DFT results

compound	space group	theory	result
Y4Pd5Pt	C2/m	r²SCAN	interband part of Im ε(ω) at a photon energy of 0.5 eV 72; interband part of Im ε(ω) at a photon energy of 0.75 eV 43; interband part of Im ε(ω) at a photon energy of 1 eV 36; interband part of Im ε(ω) at a photon energy of 1.25 eV 26; interband part of Im ε(ω) at a photon energy of 1.5 eV 20; interband part of Im ε(ω) at a photon energy of 2 eV 14
Ag1 F6 Na2 Pb1	R3, rhombohedral	r²SCAN	interband part of Im ε(ω) at a photon energy of 3 eV 0.03; interband part of Im ε(ω) at a photon energy of 5 eV 1.9
Ag3 Ca1 Zn8	P3m1, trigonal	r²SCAN	interband part of Im ε(ω) at a photon energy of 3 eV 11; interband part of Im ε(ω) at a photon energy of 5 eV 3.9
Al4 Ba2 Ga1 Ge3	P-4m2, tetragonal	r²SCAN	interband part of Im ε(ω) at a photon energy of 3 eV 19; interband part of Im ε(ω) at a photon energy of 5 eV 6.2
P4 Sc1 Y1 Zr2	P2/m, monoclinic	r²SCAN	interband part of Im ε(ω) at a photon energy of 3 eV 10; interband part of Im ε(ω) at a photon energy of 5 eV 9.9
YPo	Fm-3m	r2SCAN+rVV10	interband part of Im ε(ω) at a photon energy of 3 eV 4.5; interband part of Im ε(ω) at a photon energy of 5 eV 11
Ba2 Bi3 Pt4 Sn1	P-4m2, tetragonal	r2SCAN+rVV10	interband part of Im ε(ω) at a photon energy of 3 eV 8.8; interband part of Im ε(ω) at a photon energy of 5 eV 8.2
Ca2 Ga4 Pt3 Si1	P-4m2, tetragonal	r²SCAN	interband part of Im ε(ω) at a photon energy of 3 eV 7.7; interband part of Im ε(ω) at a photon energy of 5 eV 6.7